crystal  symmetry  case  theory  remark  result
reaction CH3C(CH2)C(CH3)CH3* → dmbd* + H* on Ru(10-15)  -  dmbd: 2,3-dimethylbutadiene  rev-vdW-DF2  -  C-H distance in the transition state (breaking bond) 1.38 Å; magnitude of the transition state's imaginary frequency (rigid slab) 620 cm-1; net Bader charge on the adsorbate in the transition state -0.33 e; zero-point correction to the forward barrier -0.09 eV
gaseous CrF3  -  name: chromium trifluoride  ωB97M-V//ωB97X-D3(BJ)  -  Cr 3d share of the extra electron's orbital in the relaxed anion 69 %; F 2p share of the extra electron's orbital in the relaxed anion 25 %; share of the extra electron's orbital in the relaxed anion that lies outside the free atoms' occupied shells 5 %; root-mean-square radius of the extra electron's orbital in the relaxed anion 1.2 Å
bare Ru(0001) vs. a-HfO2 (6.7 OH/nm²)  -  initial uptake of (cyclopentadienyl)tris(dimethylamido)hafnium after the inhibitor bis(dimethylamino)dimethylsilane (100 Pa; a full layer wherever it stays), partial pressure of the precursor: 10 Pa  transition-state theory on r²SCAN+rVV10 (no better than guessing on published processes)  this method missed its lab check on sticking probabilities; first steps on ideal surfaces, not a film's selectivity; one patch of a glass that a learned potential made; the limits are for a further step that takes 1 s or no time; this approach missed its lab check on selectivity; uptake on HfO2 is rough; uptake on Ru(0001) may be too high  lower limit of log10 of the uptake rate on Ru(0001) over that on HfO2 (150 °C) 11.1; lower limit of log10 of the uptake rate on Ru(0001) over that on HfO2 (250 °C) 9.0; lower limit of log10 of the uptake rate on Ru(0001) over that on HfO2 (350 °C) 7.6; upper limit of log10 of the uptake rate on Ru(0001) over that on HfO2 (150 °C) 13.6; upper limit of log10 of the uptake rate on Ru(0001) over that on HfO2 (250 °C) 11.0; upper limit of log10 of the uptake rate on Ru(0001) over that on HfO2 (350 °C) 9.3
clean (100)-oriented TiN surface  -  reaction ZrCl4 → ZrCl3* + Cl* at a full inhibitor layer of butanethiol (bound by BuSH → C4H9S* + ½ H2; 5.6 per nm²), less one molecule per cell,, slab cell with a surface area of 1.78 nm²  r²SCAN+rVV10  not checked against measurements; an unconfirmed saddle; its electronic state is in doubt; the inhibitors move aside, over an unknown barrier; the reference layer relaxed to a lower form  activation barrier (from the adsorbed state) 1.09 eV
amorphous In-Ga-Zn oxide (In:Ga:Zn = 2:1:2)  -  O atom (bonded to 1 In, 1 Ga and 1 Zn at 1.85 to 2.17 Å), defect-free, quenched sample 3  HSE06 on r²SCAN geometries  such values missed their lab check; a learned potential made the glass  quadrupole coupling C_Q of ¹⁷O 4.86 MHz
Si(SiH3)F2-SiH3 + HF2⁻ + NH4⁺ (aqueous Si–Si cleavage, Si cluster model)  -  3 extra explicit H2O, [preassociated etchant] = 1 M, associative mechanism  r²SCAN-D4/SMD//B3LYP-D4  this method missed its lab check; the change with temperature is unreliable; rough, as its top isn't a saddle; B3LYP-D4 and ωB97M-V disagree, so the saddle may be misplaced  log10 of the Eyring rate per bond in s⁻¹ (80 °C, 1 mol/L of preassociated etchant) 2.2
V2GaC  P63/mmc  -  r2SCAN meta-GGA  not checked against measurements  squared Drude plasma energy (along a) 20.0 eV²; squared Drude plasma energy (along c) 8.08 eV²
bare RuAl(110)  -  Si atom (bonded to 4 F, and to 2 Ru of the surface) of intact adsorbed SiF4, coverage 1.00 per nm²  PBEsol ΔSCF on r²SCAN+rVV10 geometries  its lab check passed, but had no case like this; partly dissociated, with a bond stretched by over 18%; at best metastable, as a reacted form is lower  core-level Si 2p3/2 binding energy (from the Fermi level, calibrated to one measured line) 101.76 eV
monoclinic (P21/c) ZrO2 with Y on 6.25% of the cation sites and compensating vacancies on 1.56% of the O sites  -  clamped to the polar phase's (001) plane at +3% biaxial strain, in its own lowest orientation, one quasi-random Zr30Y2O63 cell  r²SCAN+rVV10  -  mean Bader charge of Y 2.25 e; mean Bader charge of Zr 2.68 e; mean Bader charge of O -1.35 e
SiGe (F-43m) with Al on 0.926% of the Ge sites (2.2×10²⁰ cm⁻³)  -  ordered alloy, periodic array of neutral dopants, at the undoped r2SCAN lattice, no spin-orbit coupling  TASK on r²SCAN geometries  not checked against measurements  shift of the valence band edge on doping (aligned at the host's cores) 0.041 eV; spectral weight kept by the valence band edge 98 %; share of the valence band edge on Al 0.8 %; shift of the conduction band edge on doping (aligned at the host's cores) 0.015 eV; spectral weight kept by the conduction band edge 99 %; share of the conduction band edge on Al 0.2 %
unsupported 5-cation-layer (111) slab cleaved from ferroelectric o-HfO2 (Pca21)  -  P_s along c, 1×2 surface mesh, O²⁻ added to and removed from the positive and negative faces respectively, 1 each per 90 Å² cell  r²SCAN+rVV10  not checked against measurements; the k-mesh can miss a band edge  electron affinity (from the bulk band edge, polarization's positive face) 2.47 eV; electron affinity (from the bulk band edge, polarization's negative face) 2.22 eV
gas-phase reaction WFCl5 → WCl5 + F  -  -  a collision-limit estimate on r²SCAN-D4//PBE0-D3(BJ)  not checked against measurements; spin-orbit coupling is treated only roughly  log10 of an upper bound on the high-pressure rate constant in s⁻¹ (200 °C) -26.7; log10 of an upper bound on the high-pressure rate constant in s⁻¹ (300 °C) -19.0; log10 of an upper bound on the high-pressure rate constant in s⁻¹ (400 °C) -13.6